First-principles data

1. a-SiO<sub>2</sub> terminated by OH at an areal density of 4.1 nm⁻², band of the Si-O stretch of OH bonded to Si (the lower in wavenumber of 2 such; one mode per cell) at the reacting site before the step O-H* + O-Hf(NEtMe)3* → (O)2Hf(NEtMe)2* + HNEtMe (earlier: Hf(NEtMe)4 binds at O-H and loses NEtMe as HNEtMe), cell area 1.5 nm²: r²SCAN+rVV10 (remark: one small patch, and a learned potential made the glass; less sure, as it couples to atoms that were held) contrib. of named motion to band 79 %